{"formula": "(110)-oriented triclinic Ag2F8PdSn surface", "sg": "P-1, #2", "case": "11.2 Å film", "xc": "vdW-DF2", "calculated lowest direct bandgap [eV]": 1.005}
{"formula": "(11-20)-oriented rhombohedral Br2CaHg surface", "sg": "R-3m, #166", "case": "4.1 Å film", "xc": "HSE06 hybrid DFT", "calculated lowest direct bandgap [eV]": 3.796}
{"formula": "KHg2AlS4", "sg": "I222", "case": "(001) surface, 12.7 Å film", "xc": "HSEsol+SOC", "calculated lowest direct bandgap [eV]": 2.896}
{"formula": "(001)-oriented monoclinic O3Pb2 surface", "sg": "P21/c, #14", "case": "7.2 Å film", "xc": "HSE06 hybrid DFT", "calculated lowest direct bandgap [eV]": 2.098}
{"formula": "rhombohedral GeSbTe3", "sg": "R-3, #148", "case": "two-dimensional crystal, 2 layers", "xc": "r²SCAN+D3(BJ)", "calculated lowest direct bandgap [eV]": 0.949}
{"formula": "Rb4GaI5", "sg": "I4", "xc": "HSE06 hybrid DFT", "calculated lowest direct bandgap [eV]": 4.125}
{"formula": "tetragonal NiRuSn2Ta2", "sg": "I-42d, #122", "xc": "r2SCAN meta-GGA", "calculated lowest direct bandgap [eV]": 0.726}
{"formula": "SrSbAsO6", "sg": "P312", "xc": "HSEsol", "calculated lowest direct bandgap [eV]": 5.188}